[HISS] H_i in the interfacial region of GeO₂ on Ge(001), host a-GeO₂, depth from interface 1: 3.7 Å, bonded neighbors: 1 O at q = +1, 1 O at q = -1 (remark: one site in one model; shallow levels aren't counted; the H stays a proton, with its electrons on the stack's own atoms): q(EF = E_VBM), Ge = 1 e, equilibrium charge state at EF = EC in Ge = 0.00 e
[HSE] •Ge≡Ge3 defect near the Al₂O₃/Ge(001) interface, bottom interface Ge(001)/Al₂O₃, no. 2, 0.5 Å on the Ge side (remark: one site in one model; shallow levels aren't counted): q(EF = E_VBM), Ge = 0.00 e, equilibrium charge state at EF = EC in Ge = -1 e